C (Fd-3m), O on C's site next to O on C's site, charge -2, C2h symmetry, atom: the other of the defect's two O, with 2 C as neighbours by r²SCAN -> highest local vibrational mode (LVM) frequency with only this atom allowed to move 970 cm-1, middle principal Einstein frequency of the atom with the rest of the lattice held fixed 785 cm-1, lowest vibrational wavenumber from the single-atom partial Hessian (all other atoms frozen) 448 cm-1
4H-SiC, Cl-Mg pair (Cl_C–Mg_Si), 4H polytype, charge +1, Cs symmetry, atom: the defect's Mg, with 3 C and 1 Cl as neighbours by r²SCAN (remark: the structure may be metastable in r2SCAN) -> highest local vibrational mode (LVM) frequency with only this atom allowed to move 468 cm-1, middle principal Einstein frequency of the atom with the rest of the lattice held fixed 459 cm-1, lowest vibrational wavenumber from the single-atom partial Hessian (all other atoms frozen) 336 cm-1
Ge, N-Si pair (N_Ge–Si_Ge), at the measured lattice, charge -1, Cs symmetry, atom: the defect's N, with 1 Si and 2 Ge as neighbours by r²SCAN -> highest local vibrational mode (LVM) frequency with only this atom allowed to move 624 cm-1, middle principal Einstein frequency of the atom with the rest of the lattice held fixed 479 cm-1, lowest vibrational wavenumber from the single-atom partial Hessian (all other atoms frozen) 231 cm-1
2H-WSe₂, Cl-vacancy pair (Cl_Se–V_Se), 2H polytype, at the measured lattice, charge -1, Cs symmetry, atom: the defect's Cl, with 3 W as neighbours by HSE -> highest local vibrational mode (LVM) frequency with only this atom allowed to move 291 cm-1
sinoite (Si₂N₂O), N-on-O antisite defect, charge 0, Cs symmetry, atom: the defect's N, with 2 Si as neighbours by HSE06 at r2SCAN's lattice -> highest local vibrational mode (LVM) frequency with only this atom allowed to move 1007 cm-1
monoclinic ZrO₂ (P2₁/c, No. 14), S dopant on an O site, charge 0, at a 3-fold site of O, C1 symmetry, atom: the defect's S, with 4 Zr and 7 O as neighbours by RPBE at r2SCAN's lattice -> highest local vibrational mode (LVM) frequency with only this atom allowed to move 473 cm-1
AlN, Al self-interstitial, charge -1, C1 symmetry, atom: the defect's Al, with 2 N and 5 Al as neighbours by RPBE at r2SCAN's lattice (remark: the structure may be metastable in r2SCAN; the structure changed as it relaxed) -> highest local vibrational mode (LVM) frequency with only this atom allowed to move 573 cm-1
alpha-Al₂O₃ (R3̄c, No. 167), Cl-Si pair (Cl_O–Si_Al), charge 0, C1 symmetry, atom: the defect's Si, with 3 O as neighbours by r²SCAN -> highest local vibrational mode (LVM) frequency with only this atom allowed to move 554 cm-1, middle principal Einstein frequency of the atom with the rest of the lattice held fixed 541 cm-1, lowest vibrational wavenumber from the single-atom partial Hessian (all other atoms frozen) 502 cm-1
GaN, Li-Sn pair (Li_Ga–Sn_Ga), charge -1, Cs symmetry, atom: the defect's Li, with 4 N as neighbours by r²SCAN -> highest local vibrational mode (LVM) frequency with only this atom allowed to move 496 cm-1, middle principal Einstein frequency of the atom with the rest of the lattice held fixed 484 cm-1, lowest vibrational wavenumber from the single-atom partial Hessian (all other atoms frozen) 456 cm-1
β-Ga₂O₃, Mg dopant on a Ga site, charge -1, at a 6-fold site of Ga, Cs symmetry, atom: the defect's Mg, with 6 O as neighbours by r²SCAN -> highest local vibrational mode (LVM) frequency with only this atom allowed to move 397 cm-1, middle principal Einstein frequency of the atom with the rest of the lattice held fixed 393 cm-1, lowest vibrational wavenumber from the single-atom partial Hessian (all other atoms frozen) 332 cm-1
Cu₂O (Pn3̄m, No. 224), N-vacancy pair (N_O–V_O), charge 0, Cs but nearly C2v symmetry, atom: the defect's N, with 4 Cu as neighbours by r²SCAN (remark: a nearby empty level may soften the modes too much) -> highest local vibrational mode (LVM) frequency with only this atom allowed to move 657 cm-1, middle principal Einstein frequency of the atom with the rest of the lattice held fixed 638 cm-1, lowest vibrational wavenumber from the single-atom partial Hessian (all other atoms frozen) 624 cm-1
zinc-blende GaP (F-43m), S on P's site next to interstitial H, charge 0, C3v symmetry, atom: the defect's S, with 3 Ga as neighbours by r²SCAN -> highest local vibrational mode (LVM) frequency with only this atom allowed to move 284 cm-1, middle principal Einstein frequency of the atom with the rest of the lattice held fixed 284 cm-1, lowest vibrational wavenumber from the single-atom partial Hessian (all other atoms frozen) 210 cm-1